Calculated properties

Compound; Case; Theory; Remark; Result
amorphous 1:3:6 indium-gallium-zinc oxide; "O atom (bonded to 1 In and 2 Zn; 2.85 Å from the defect) at interstitial H (charge -1; as H on metal; nearest metals Zn at 1.7 Å, In at 1.8 Å, In at 2.7 Å, Zn at 3.3 Å and In at 3.4 Å)"; LAK on r2SCAN geometries; "such values missed their lab check; a learned potential made the glass; usually not the lowest form at this charge"; quadrupole coupling C_Q of ¹⁷O 5.13 MHz
monoclinic (P21/c) ZrO2 with Sc on 6.25% of the cation sites and F on 3.12% of the anion sites; stress-free, one quasi-random Zr30Sc2O62F2 cell; DFT (r2SCAN); not checked against measurements; mean optical permittivity 4.77
bare TiN(100); "reaction Hf(NMe2)4 → C8H23HfN4* + H* (by C-H scission, on the surface's metal atoms; Hf(NMe2)4 = tetrakis(dimethylamido)hafnium) at a full inhibitor layer of 3-hexyne (bound by hexyne → C6H9* + ½ H2; 2.8 per nm²), 1.78 nm² cell, gas at 10 Pa"; transition-state theory on r2SCAN+rVV10; "not checked against measurements; from a constrained structure, not a true saddle; with estimated vibrations"; log10 of the reaction probability per collision (250 °C) -20.9
cyclo[CH(SiH2)CHCHCHCH] adsorbed on Ni-terminated δ-Ni2Si(100) (axes b < a < c); -; rev-vdW-DF2; -; "net Bader charge on the adsorbate -0.16 e; work function change on adsorption (one adsorbate per 1.05 nm²) -0.78 eV; highest harmonic wavenumber of the adsorbate 3067 cm-1"
wurtzite GaN alloyed with Y at 16.7% of the cation sites; (0001) film at -3% biaxial strain, one quasi-random Ga40Y8N48 cell, uniform polarization reversal through the layered hexagonal structure; HSE06 on r2SCAN+rVV10 geometries; not checked against measurements; switching barrier 539.1 meV per formula unit
dissociative ionization of gas-phase GaOF by electron impact to give GaO⁺ + F + 2e⁻; -; r2SCAN-D4//ωB97X-D3(BJ); not checked against measurements; thermochemical threshold energy at 0 K 14.59 eV
interstitial Cl in amorphous In-Ga-Zn oxide (In:Ga:Zn = 2:1:2); charge -1, as a chloride ion, with Cl bonded to Zn at 2.45 Å, In at 2.58 Å, Zn at 2.63 Å, In at 2.76 Å; DFT (r2SCAN); a learned potential made the glass; "highest harmonic wavenumber of the defect's atoms, with the host held 274 cm-1; Bader charge of that Cl -0.70 e"
H2* dissociation to 2 H* on N(CH3)2/Mo(110) at a coverage of 4.5 N(CH3)2/nm²; 1.12 nm² cell; harmonic transition-state theory on optB88-vdW//rev-vdW-DF2; "the same calculation in rev-vdW-DF2 missed its lab check on clean surfaces' barriers; the layer rearranges into a higher form than its reference, and a lower one may exist; no saddle, as the path falls straight to the products"; "log10 of the backward rate constant in s⁻¹ (300 °C, per site at unit coverages) 2.5; log10 of the reaction probability per collision from the gas (300 °C, if the layer doesn't block it) -1.4"